Computed values

With r²SCAN, we obtain for FeSi2 (Fm-3m) a compression modulus of 150 GPa. Experiment gives FeSi2 (Cmce) a bulk modulus of 243.5 GPa. Calculations on Chevrel-phase CoMo3S4 (P-1) with PBEsol yield a largest atomic magnetic moment of 0.84 Bohr magnetons, a μ0M of 0.00 T, an absolute spin polarisation at the Fermi level of 0.00 % and an E(lowest non-FM order) − E(FM) of -17 meV per magnetic atom. Calculations on Au2O6Ru (P2_1/m) with r²SCAN yield a ρ of 6.52 g/cc, an energy relative to competing phases of 75 meV per atom, a cohesive energy per atom of 3.76 eV/atom and an electronic density of states at the Fermi level N(EF) of 0.11 per eV per atom. With r²SCAN, we obtain for GeO4Ta (P2_12_12_1) a ρ of 5.85 g/cc, an energy relative to competing phases of 79 meV per atom and a cohesive energy per atom of 6.27 eV/atom. Calculations on Ir2MnO5 (C2/m) with r2SCAN+U (remark: the magnetic order is undecided) yield a magnetic moment of 0.45 μ_B/atom. With r²SCAN, we obtain for InMo2N5Th (P4/mmm) an atomic volume of 13.8 Å³/atom. With r²SCAN, we obtain for AuCdCuO (P4/nmm) a magnetic moment of 0.00 μ_B/atom. With HSE06, we obtain for Ba2CrS4 (Pnma) a formation enthalpy of -1.62 eV/atom. With HSE06+D3, we obtain for V2OCl4 (C2/m) a calculated minimum vertical gap between the valence and conduction bands of 2.78 eV and a ρ of 3.16 g/cc. Calculations on Fe3Sc2Si3 (Cmmm) with r²SCAN (remark: the magnetic order is undecided) yield a largest atomic magnetic moment of 2.52 Bohr magnetons, a μ0M of 0.00 T, an absolute spin polarisation at the Fermi level of 0.00 % and an E(lowest non-FM order) − E(FM) of -3 meV per magnetic atom. With r2SCAN+rVV10, we obtain for Mn2S4V (P4_122) (remark: the magnetic order is undecided) a largest atomic magnetic moment of 4.06 Bohr magnetons, a μ0M of 0.54 T, an absolute spin polarisation at the Fermi level of 100 % and an E(lowest non-FM order) − E(FM) of -4 meV per magnetic atom. With r2SCAN+rVV10, we obtain for BeGaSiP3 (P222) a magnetic moment of 0.00 μ_B/atom.